Fr₂AsOF₅ [#107]; PBEsol; G_VRH 5.65 GPa; Hill-averaged Young's modulus 15.23 GPa; elastic stiffness constant C11 24.05 GPa; elastic stiffness constant C12 12.92 GPa; elastic stiffness constant C13 13.06 GPa
CaGa₄O₇ [#15], C on the O site (C_O) (site 2 of 4), dopant: C, 3.57%; r2SCAN; M_tot per cell 2 Bohr magnetons; highest spin moment of any atom 1.100 Bohr magnetons